DFT results

SnSi4 (R3m), +0.75% biaxial strain in the (0001) plane by DFT (r2SCAN) -> strain energy E_s 1.472 meV per atom, average in-plane normal stress (+ tensile, − compressive) 1.361 GPa
VNb₂TaO₁₀ (Pm, no. 6), uniaxially strained by +1.5% along [100] by PET-OMAD-S+D3(BJ) (machine-learned potential) -> strain energy E_s 1.094 meV per atom, stress along the uniaxial loading direction (positive for tension) 2.001 GPa
ordered Na₀.₅Li₀.₅AsSe₂ (Cm, no. 8), uniaxial ε_[010] = +2%, ε_⊥ = 0 by PET-OMAD-S (machine-learned potential) -> strain energy E_s 2.370 meV per atom, stress along the uniaxial loading direction (positive for tension) 1.662 GPa
wurtzite gallium(III) antimonide, uniaxially strained by +2.4% along [112̄0] by SevenNet-l3i5 (machine-learned potential) -> strain energy E_s 2.342 meV per atom, stress along the uniaxial loading direction (positive for tension) 1.066 GPa
rutile stannic oxide (P4₂/mnm, no. 136), +3.6% biaxial strain in (001), no Poisson relaxation by LAK -> strain energy E_s 36.03 meV per atom, average in-plane normal stress (+ tensile, − compressive) 12.21 GPa
rock salt indium(III) nitride, (001)-plane biaxial strain: +0.75% by MACE-MPA-0 (machine-learned potential) -> strain energy E_s 1.266 meV per atom, average in-plane normal stress (+ tensile, − compressive) 2.051 GPa
AlB₂N₃ (Cm, no. 8), uniaxially strained by +2% along [001] by DFT (PBEsol) -> strain energy E_s 1.367 meV per atom, stress along the uniaxial loading direction (positive for tension) 2.898 GPa
Ti₂HfSrBa₂O₉ (Cmmm, no. 65), (001)-plane biaxial strain: +1% by DFT (r2SCAN) -> strain energy E_s 2.743 meV per atom, average in-plane normal stress (+ tensile, − compressive) 3.524 GPa
CdPb₃Te₄ (Imma, no. 74), (100)-plane biaxial strain: -0.8% by DFT-LDA -> strain energy E_s 1.761 meV per atom, average in-plane normal stress (+ tensile, − compressive) -1.189 GPa
ordered Ta₀.₅Nb₀.₅As₀.₅P₀.₅ (Imm2, no. 44), (010)-plane biaxial strain: -3% by PET-OMat-S (machine-learned potential) -> strain energy E_s 24.72 meV per atom, average in-plane normal stress (+ tensile, − compressive) -8.082 GPa
KMgH3 (Pm-3m), +1.5% biaxial strain in the (001) plane by DFT (r2SCAN) -> strain energy E_s 1.204 meV per atom, average in-plane normal stress (+ tensile, − compressive) 1.155 GPa
B-Nb2O5 (C2/c), -1.5% uniaxial strain along [100], other dimensions held by SevenNet-0 (machine-learned potential) -> strain energy E_s 2.035 meV per atom, stress along the uniaxial loading direction (positive for tension) -3.402 GPa